First-principles data

Be_Ga in ZnInGaO4 (space group R3m, rhombohedral) (modeled as ordered, charge state q = -1) was studied in DFT (PBEsol) (remark: its small supercell probably lowers the symmetry), where its on-site force constant of Be (softest direction) equals 9.5 eV/Å², its on-site force constant of Be (intermediate direction) equals 9.5 eV/Å² and its on-site force constant of Be (stiffest direction) equals 13.3 eV/Å².

Be_In in bixbyite In2O3 (space group Ia-3, cubic) (In site of point symmetry C2, -1 charge state, Be displaced from the lattice site on relaxation) was studied in r2SCAN meta-GGA, where its on-site force constant of Be (softest direction) equals 7.4 eV/Å², its on-site force constant of Be (intermediate direction) equals 13.2 eV/Å² and its on-site force constant of Be (stiffest direction) equals 15.5 eV/Å².

Within r2SCAN meta-GGA, Be_Al in AlAs (in the q = -1 charge state) is found to have an on-site force constant of Be (in any direction) of 6.4 eV/Å².

Be_In in InAs (in the q = -1 charge state) was studied in DFT (PBEsol) (remark: the host's gap nearly or wholly closes in this functional), where its on-site force constant of Be (in any direction) equals 5.7 eV/Å².